Simulation summary

Q: What does r2SCAN+rVV10 give for the Gd2(C3H2O6)3·6H2O (0001) surface (R32) (terminated by Gd over 3 O, from the bulk band edges)?
A: The E_vac − E_VBM is 7.14 eV.

Q: What does DFT-HSE06 give for the (10-1) surface of AlSiO3(OH) (P21/c) (ending in O over H, from the bulk band edges)?
A: The electron affinity χ is 0.84 eV.

Task: estimate the r2SCAN+rVV10 with HSE06 band edges result for indium-site thulium in InAl2As3 (Cc) (under the most favorable growth conditions for the defect).
Answer: defect formation energy at the valence band maximum (q = 0) 1.89 eV and defect formation energy at the valence band maximum (q = -2) 6.44 eV

Q: What does r2SCAN with HSE06 band edges give for an interstitial hydrogen atom in CuAlTeSe (Cc) (remark: further charges may be stable)?
A: The ZPL energy for electron capture by the +1 charge state is 1.43 eV and the relaxation energy E_rel (electron capture, initial charge +1) is 1.39 eV.

Q: What does r2SCAN with HSE06 band edges give for interstitial H in BaAg2MgV2O8 (P-3) (in equilibrium with the phases into which the crystal would decompose)?
A: The defect formation energy at the valence band maximum (q = +1) is -1.03 eV, the defect formation energy at the valence band maximum (q = 0) is 1.92 eV and the defect formation energy at the valence band maximum (q = -1) is 5.76 eV.

Task: estimate the DFT-HSE06 result for Mg on Al's site in Al4B6O15 (R3) (site 3a at 0 0 0) (remark: further charges may be stable).
Answer: charge-state transition level (0/1−) referenced to the VBM 0.78 eV and charge-state transition level (0/1−) under the CBM 6.98 eV

Task: estimate the r2SCAN+rVV10 with HSE06 band edges result for phosphorus-site sulfur in In4AsP3 (P-43m) (remark: further charges may be stable).
Answer: charge-state transition level (1+/0) referenced to the VBM 1.14 eV and charge-state transition level (1+/0) under the CBM 0.01 eV

Task: estimate the DFT-HSE06 result for O vacancy in corundum-type In2O3 (R-3c) (remark: further charges may be stable).
Answer: charge-state transition level (2+/1+) referenced to the VBM 2.54 eV, charge-state transition level (2+/1+) under the CBM 0.20 eV, charge-state transition level (1+/0) referenced to the VBM 2.58 eV and charge-state transition level (1+/0) under the CBM 0.16 eV

Task: estimate the DFT-r2SCAN result for the YWN3 (010) surface (Ama2) (terminated by N over W, from the bulk band edges).
Answer: E_vac − E_VBM 5.78 eV

Task: estimate the DFT-r2SCAN result for the Ba3Ag4Au2 (31-3) surface (C2/m) (terminated by Ba3Ag4Au2 over Ba3Ag4Au2).
Answer: specific surface energy 0.67 J/m^2

Q: What does r2SCAN with HSE06 band edges give for nitrogen-site sulfur in pyrite-type GeN2 (host decomposition products as atomic reservoirs) (remark: further charges may be stable)?
A: The defect formation energy at the valence band maximum (q = +1) is 2.08 eV.

Q: What does DFT-HSE06 give for the Ba2ZnGe2OS6 (201) surface (P-42_1m) (terminated by S over S, S and Ge, from the bulk band edges)?
A: The electron affinity χ is 3.56 eV.

Q: What does DFT-r2SCAN give for the Ba6Ga5N (10-11) surface (R-3c) (terminated by half a plane of N over Ga)?
A: The specific surface energy is 0.58 J/m^2.

Task: estimate the r2SCAN+rVV10 with HSE06 band edges result for selenium-site fluorine in AgAlSiSe4 (I-4) (under the most favorable growth conditions for the defect).
Answer: defect formation energy at the valence band maximum (q = +1) 0.98 eV, defect formation energy at the valence band maximum (q = 0) 2.23 eV and defect formation energy at the valence band maximum (q = -1) 3.53 eV

Task: estimate the DFT-HSE06 result for the Ag2AlBO4 (123) surface (I-4) (terminated by O over Ag (out of AgO) and Ag, from the bulk band edges).
Answer: E_vac − E_VBM 5.91 eV

Task: estimate the DFT-r2SCAN result for the Pd3In (111) surface (Pm-3m) (terminated by Pd3In over Pd3In).
Answer: Pd surface-atom displacement along the outward normal, referenced to the slab center -0.06 angstrom and In surface-atom displacement along the outward normal, referenced to the slab center 0.01 angstrom